compound & symmetry & functional & result \\
\hline
Nb2Rh2In & P4/mbm & r2SCAN & electric field gradient Vzz at Nb 10.5 ×10²¹ V/m²; Nb-site field-gradient asymmetry parameter 0.01; magnitude of e²qQ/h at the Nb site 81.6 MHz; highest pure quadrupole resonance frequency of niobium 13.6 MHz; electric field gradient Vzz at Rh -3.62 ×10²¹ V/m²; Rh-site field-gradient asymmetry parameter 0.11 \\
hexagonal Ni6Si2P & P-62m & r2SCAN & electric field gradient Vzz at Si 3.10 ×10²¹ V/m²; Si-site field-gradient asymmetry parameter 0.00; electric field gradient Vzz at P -1.74 ×10²¹ V/m²; P-site field-gradient asymmetry parameter 0.00 \\